1. LaCuOS (P4/nmm): PBEsol (remark: without LO-TO splitting) highest optical phonon frequency at Γ 464 cm-1
2. MgZrCSe (P3m1): PBEsol (remark: without LO-TO splitting) highest optical phonon frequency at Γ 766 cm-1
3. Li4AsH (I41/a), -1.5% uniaxial strain along [001]: PBEsol (remark: without LO-TO splitting) highest optical phonon frequency at Γ 936 cm-1
4. Li6O2ClBr (P4/mmm), +2% (001) biaxial strain: r2SCAN (remark: without LO-TO splitting) highest optical phonon frequency at Γ 595 cm-1